Simulation summary

Formula; Symmetry; Functional; Longitudinal speed of sound in a polycrystal [km/s]; Transverse speed of sound in a polycrystal [km/s]; Elastic Debye temperature [K]
Ca2Mg4Te3S3; C2/m; GGA-PBEsol; 4.532; 2.644; 304.5